Compound & Case & Method & Result \\
\hline
the transition state in the aqueous cleavage of the Sc-O bond of ScF2(H2O)-OSc(OH)2(H2O) (a cluster model of Sc2O3) by water & 3 further explicit waters, in pure water, hydrolysis; at this point: Sc-O breaks & B3LYP-D4/C-PCM & Sc-O distance (bond to the leaving group) 3.072 Å; magnitude of the imaginary frequency 81 cm-1 \\
the intermediate in the aqueous cleavage of the Sc-O bond of Sc(OH)2(H2O)-OSc(OH)2(H2O) (a cluster model of Sc2O3) by H3PO4 & 3 further explicit waters, etchant at 1 mol/L, a path on which the metal first binds the new group; at this point: with the bond whole and a new group other than water on the metal & B3LYP-D4/C-PCM & Sc-O distance (bond to the leaving group) 2.132 Å \\
gaseous ScOF⁻ & doublet, anion of: fluorooxoscandium & ωB97X-D3(BJ) & Sc-O distance 1.713 Å; Sc-F distance 1.949 Å; F-Sc-O angle 119 degrees \\
second transition state for cleavage of the Sc–O bond in the Sc$_{2}$O$_{3}$ cluster model Sc(OH)F(H$_{2}$O)-OSc(OH)$_{2}$(H$_{2}$O) by HF$_{2}$⁻ in water & 3 further explicit waters, etchant at 1 mol/L, a path on which the metal first binds the new group; at this point: Sc-F forms & B3LYP-D4/C-PCM & Sc-O distance (bond to the leaving group) 2.132 Å; magnitude of the imaginary frequency 92 cm-1; Sc-F distance (forming bond) 3.036 Å; angle between the forming bond and the bond to the leaving group 77 degrees \\